Calculated properties

LiHg(BF4)F2 (No. 1), wavelength: 532
functional: crystal optics for second-harmonic generation (r2SCAN's bands, shifted to HSE06's gap)
birefringence at 532 nm: 0.072
short-wavelength limit of phase matching: 198 nm

SrBi2Po4 (R-3m)
functional: DFT-HSE06
computed least direct gap: 0.43 eV

ZnICl (P31)
functional: r2SCAN+rVV10
static permittivity: 6.0

Hg2GeF6 (No. 2)
functional: DFT-HSE06
computed band gap: 3.83 eV

β-TaON (P21/c), temperature: 300
functional: Boltzmann equation in PET-MAD, on a structure that the potential relaxed and DFT didn't
share of the lattice thermal conductivity that is tunnelling between modes at 300 K by the Boltzmann equation in a learned potential: 1 %
share of the heat-carrying phonons' scattering that is by four-phonon collisions at 300 K by the Boltzmann equation in a learned potential: 2 %
free path beyond which half of the heat is carried at 300 K by the Boltzmann equation in a learned potential: 55.6 nm

Suzuki-type Li6MgBr8
functional: DFT-HSE06
computed band gap: 5.96 eV

2H-silicon carbide (No. 186)
functional: DFT-r2SCAN
largest coupling of a longitudinal thickness vibration: 0.2 %
largest longitudinal piezoelectric strain coefficient: 0.6 pC/N
largest longitudinal piezoelectric stress coefficient: 0.33 C/m²
largest transverse coefficient e31,f of a clamped film: 0.16 C/m²
largest longitudinal piezoelectric voltage coefficient: 6.4 mV m/N
largest harvesting figure e31,f²/ε: 0.3 GPa

KYGe4 (No. 164)
functional: DFT-PBEsol
resistivity at 300 K of a square wire 8 nm wide: 77.1 μΩ cm

LiCuS (R-3m)
functional: DFT-HSE06
computed least direct gap: 1.13 eV
density: 3.88 g/cm³

Heusler Cu2TiIn (No. 225)
functional: DFT-r2SCAN
root-mean-square Fermi velocity: 5.14 10⁵ m/s

PbBiO2I (lead bismuth oxyiodide) (No. 63)
functional: DFT-HSE06
computed least direct gap: 3.36 eV

LuOI (lutetium oxyiodide) (No. 129)
functional: DFT-r2SCAN
mean electron mass: 2.01 m_e

Hf2BiP (No. 194)
functional: DFT-r2SCAN
resistivity at 300 K of a square wire 8 nm wide in r2SCAN: 76.2 μΩ cm

Zr3Ge (No. 223)
functional: PBEsol with the coupling to phonons
Sommerfeld coefficient γ: 28.61 mJ/(mol K²)

CsTlBi2S4 (No. 10)
functional: DFT-r2SCAN
hole mass in the heaviest direction: 0.65 mₑ
holes' distance to the next band at their edge: 0.99 eV
electrons' least distance to the next band, among the states near their edge: 0.63 eV
holes' least distance to the next band, among the states near their edge: 0.64 eV
distance from the electrons' edge to the other spin's: 0.00 eV
distance from the holes' edge to the other spin's: 0.00 eV

KVW3O12 (R3)
functional: DFT-HSE06
computed band gap: 4.24 eV

ZnP2S3 (P3)
functional: r2SCAN+rVV10
volume: 22.9 Å³/atom

Sr2Ta2O7 (strontium pyrotantalate) (No. 36)
functional: DFT-r2SCAN
net moment: 0.00 μB/atom

P4S3 (phosphorus sesquisulfide) (No. 160)
functional: r2SCAN+rVV10
energy of formation: -0.15 eV/atom
experiment: P4S3 (Pnma): formation enthalpy = -155 kJ/mol (298 K, relative to red phosphorus)

Ge5Te4I2 (No. 6)
functional: the learned potential PET-MAD, at its own relaxed structure and not DFT's
volume in a learned potential, at its own relaxed structure: 30.61 Å³ per atom
formation energy in a learned potential, at its own relaxed structures: -0.083 eV per atom
energy above rivals in a learned potential, at its own relaxed structures: 48 meV per atom

Ag2SeO4 (silver selenate) (No. 157)
functional: r2SCAN, averaged at 300 K
mean hole mass: 1.44 mₑ

RbIn4Br5 (No. 75)
functional: r2SCAN+rVV10
energy of formation: -0.95 eV/atom

ordered GaSb0.2P0.8 (No. 8)
functional: DFT-HSE06
computed band gap: 1.48 eV

Ca2CuPS (No. 194)
functional: DFT-HSE06
computed band gap: 0.78 eV